Computed values

r2SCAN meta-GGA run on monoclinic Hf5Sb in C2/m finished: average interband dielectric loss factor ε″ over the 800–2500 nm band = 40
r2SCAN+U run on orthorhombic Sn2CoO5 in Cmcm finished: maximum integrated spin magnetization within an atomic sphere = 2.56 Bohr magnetons
r2SCAN meta-GGA run on cubic Pt2Li in Fd-3m finished: Fermi-level density of states g(E_F) in the presence of SOC = 0.41 per eV per atom, E_coh (SOC) = 4.40 eV/atom
r2SCAN meta-GGA run on tetragonal Ga2IrTi5 in I4/mmm finished: ħω_p = 2.37 eV, rms electron group velocity at E_F = 2.55 ×10⁵ m/s, interconnect figure of merit ρλ = 23.4 ×10⁻¹⁶ Ω m², min. plasma freq. = 2.22 eV, maximum plasma energy ħω_p = 2.45 eV, product of bulk resistivity and mean free path (ρ_0λ) along the optimal axis = 22.4 ×10⁻¹⁶ Ω m²
r2SCAN meta-GGA run on Lu3As2Se in P-3m1 finished: formation enthalpy = -1.79 eV/atom
r2SCAN meta-GGA run on tetragonal ordered CuI0.5Cl0.5 in I-42d finished: formation enthalpy = -0.35 eV/atom
r2SCAN meta-GGA run on monoclinic Al2GaScS6 in C2/c finished: mean atomic volume = 20.3 Å³/atom
r2SCAN+rVV10 run on monoclinic ULi2Cs2S4 in C2/m finished: modulus of the lithium nuclear quadrupole coupling e²Qq/h = 0.053 MHz, highest-frequency Li NQR line = 0.030 MHz
r2SCAN meta-GGA run on monoclinic Zn7Ag5 in C2/m finished: width of the hyperbolic frequency range = 0.00 eV, average interband dielectric loss factor ε″ over the 800–2500 nm band = 40
HSE06 hybrid DFT run on orthorhombic rubidium thiocyanate in Pnma finished: calculated min. direct gap = 5.25 eV, calculated band gap with SOC = 5.19 eV
r2SCAN meta-GGA run on triclinic Pt2Pd5Mn2 in P-1 finished: mean atomic volume = 14.9 Å³/atom
r2SCAN meta-GGA run on tetragonal Cu2MgNd2 in P4/mbm finished: unscreened Drude plasma energy = 3.34 eV, position of the lowest plasmon resonance = 11.90 eV, quasi-static Q_LSPR (−ε_1/ε_2) at 633 nm = 0.42, solar absorptivity of the opaque material = 37 %, visible light transmittance of a 10 nm film = 36 %, width of the hyperbolic frequency range = 0.00 eV
r2SCAN meta-GGA run on orthorhombic Nb2FeCaN4 in Cmcm finished: n(Fe 3d) per atom summed over filled states = 6.4, occupied Fe 3d band center relative to the Fermi level = -3.32 eV, n(Nb 4d) per atom summed over filled states = 3.3, occupied Nb 4d band center relative to the Fermi level = -4.45 eV, n(N 2p) per atom summed over filled states = 4.2, occupied N 2p band center relative to the Fermi level = -4.87 eV
r2SCAN meta-GGA run on orthorhombic GaYb2 in Pnma finished: elastic tensor component C44 = 27.9 GPa, elastic tensor component C55 = 21.7 GPa, elastic tensor component C66 = 29.1 GPa
r2SCAN meta-GGA run on rhombohedral Rh3Mg3Sb in R-3m finished: unscreened Drude plasma energy = 3.32 eV, position of the lowest plasmon resonance = 16.43 eV, quasi-static Q_LSPR (−ε_1/ε_2) at 633 nm = 0.09, solar absorptivity of the opaque material = 42 %, visible light transmittance of a 10 nm film = 23 %, width of the hyperbolic frequency range = 0.00 eV
r2SCAN meta-GGA run on tetragonal InPdZrSc in P4mm finished: CIE L* = 77, CIE a* = -1, color parameter b* = 7, chroma C* = 7